compound, system, method, remark, "effective CN in cation plane 1, counted from the surface of higher vacuum energy", "effective CN in cation plane 2, counted from the surface of higher vacuum energy", "effective CN in cation plane 3, counted from the surface of higher vacuum energy", "effective CN in cation plane 4, counted from the surface of higher vacuum energy", "effective CN in cation plane 5, counted from the surface of higher vacuum energy", "effective CN in cation plane 6, counted from the surface of higher vacuum energy"
vacuum-separated Hf0.5Zr0.5O2 (110) slab containing 7 cation planes and constructed from the non-centrosymmetric orthorhombic structure (space group Pca2_1), "polar axis c, Hf and Zr in alternate planes, bare", r2SCAN+rVV10, not checked against measurements, 4.5, 6.6, 6.7, 6.8, 6.9, 6.6